Simulation summary

Formula, Symmetry, Method, Result
LuInC₃N₆, R3c, DFT-HSE06, effective mass of electrons 0.81 mₑ
AuSe, C2/m, r2SCAN+rVV10, average DOS within approximately ±0.4 eV of the Fermi level 0.092 states/eV per atom